Computed values

Crystal & Symmetry & System & Theory & Result & experiment \\
\hline
rhombohedral Au₃S₃Sb & R3c, #161 & - & r2SCAN+rVV10 & cell volume per atom 22.0 Å3/atom & - \\
tetragonal Bi₂O₇Ti₂ & P4₁2₁2, #92 & - & hybrid DFT (HSE06) & calculated VBM–CBM gap 3.78 eV & Bi2O7Ti2 (Fd-3m): band gap 2.9 eV (powder) \\
hexagonal P₃SiZr₄ & P6̄m2, #187 & - & DFT-PBEsol & net magnetization 0.00 μB per atom & - \\
monoclinic IrMg₂O₆Tc & Pc, #7 & - & DFT (r2SCAN) & energy gain of the FM state over the most stable alternative spin configuration -24 meV per magnetic atom & - \\
trigonal KO₆Sb₂Ta & P3̄m1, #164 & - & r2SCAN with the gap of HSE06, with independent particles & optical constant k of the film at 193 nm 1.22; film refractive index at 193 nm 1.99 & - \\
TeO3 & R-3c & (01-12) surface & DFT (r2SCAN) & surface energy 1.36 J/m^2 & - \\
hexagonal B₃BeZr₂ & P6/mmm, #191 & - & DFT (r2SCAN) & theoretical density 5.65 g/cc; energy relative to the most stable decomposition products 2 meV atom⁻¹; cohesive energy per atom 6.49 eV/atom; electronic density of states at the Fermi level N(E_F) 0.22 per eV per atom & - \\
rutile-type O₂Os & - & - & hybrid DFT (HSE06) & net magnetization 0.00 μB per atom & - \\